Calculated properties

compound & symmetry & system & theory & remark & result \\
\hline
F-covered HfN(100) at a coverage of 4.9 F atoms/nm², starting from the clean surface & - & simulation cell with a 0.81 nm² cross-section parallel to the surface & r²SCAN+rVV10 & r2SCAN+rVV10's magnetism here may be an artefact & number of broken back bonds per cell 0 \\
AlN & - & Ge-vacancy pair (GeAl–VN), charge -1, spin 1/2, about Cs symmetry, nucleus: N with 4 Al at 1.86 to 1.92 Å, 3.57 Å from the atom with the most spin, mean of 2 alike & PBEsol on HSE06 geometries & this charge is never the stable one & ¹⁴N Fermi contact hyperfine constant 21.8 MHz; ¹⁴N anisotropic hyperfine constant b (A∥ = a + 2b) 2.73 MHz; ¹⁴N NQCC 0.24 MHz; Voronoi spin population of the atom 0.059 electrons \\
*CH$_2$CCH$_2$O → *CHCCH$_2$O + *H over Co(0001) & - & - & RPBE//rev-vdW-DF2 & not checked against measurements & ΔE$_r$ (each adsorbed species calculated separately) -0.51 eV \\
layered hexagonal (held flat) GaN with Mg on 4.17% of the cation sites and Sn on 4.17% of the cation sites & - & stress-free, one quasi-random Ga44Mg2Sn2N48 cell & r²SCAN+rVV10 & - & average QTAIM atomic charge of Ga 1.70 e; average QTAIM atomic charge of Mg 1.71 e; average QTAIM atomic charge of Sn 2.16 e; average QTAIM atomic charge of N -1.72 e \\
Ge(111) terminated with one H per outermost Ge atom & - & etch step (*Ge)GeI3 + I2(g) → *GeI + GeI4(g) (I2 breaking the last Ge-Ge back bond; once the site has reacted with 2 HI), simulation cell with a 1.25 nm² cross-section parallel to the surface & rev-vdW-DF2//r²SCAN+rVV10 & not checked against measurements & binding energy of the reactant on the surface before reaction (negative if bound) -0.61 eV; overall reaction energy, separated reactants to separated products -0.91 eV \\
a-InGaZnO (In:Ga:Zn = 1:3:2) & - & O atom (bonded to 2 Ga and 1 Zn; 2.15 Å from the defect) at interstitial H (charge +1; as a hydroxyl; nearest metals Ga at 2.4 Å, In at 2.6 Å, Ga at 2.7 Å, Zn at 2.9 Å and Ga at 3.2 Å) & r²SCAN & not checked against measurements; a learned potential made the glass; without the cell's charged background, about 0.2 eV higher per unit of positive charge; with the core hole its sign may differ & ΔE$_B$(O 1s, initial state) with respect to the pristine-film O average 0.20 eV; initial-state O 1s core-level binding energy shift relative to the same atom in the defect-free structure 0.25 eV \\
beta-Ga$_2$O$_3$ & C2/m, No. 12 & N-vacancy pair (NO–VGa), Ga site: 4-fold O coordination, mean distance 1.84 Å, O site: 3-fold Ga coordination, mean distance 1.87 Å, net moment 2 μB (q = 0) and 1 μB (q = -1) & r²SCAN + one-dimensional multiphonon theory with HSE06 coupling & one charge is never the lowest (negative U); such values missed their lab check badly, and real capture can be far faster & direct non-radiative multiphonon capture cross-section for electrons at 300 K, defect initially in charge state 0 1.7e-16 cm² \\
(101) surface of α-cristobalite SiO$_2$ with 4.9 Q³ silanols/nm² & - & band of the C-H stretch of CH3 bonded to N (the lower in wavenumber of 2 such; one mode per cell) at the reacting site after the step La-O-H* + Hf(NMe2)4 → La-O-Hf(NMe2)3* + HNMe2 (earlier: LaCp3 binds at O-H and loses Cp as CpH, then H2O replaces the grafted group's Cp with OH, releasing CpH (twice)), cell covering 1.6 square nanometres & rev-vdW-DF2 & other bonds also changed, which the equation doesn't show; the product may have lower forms & mean bond length ⟨r⟩ of the stretching bonds 1.114 angstrom \\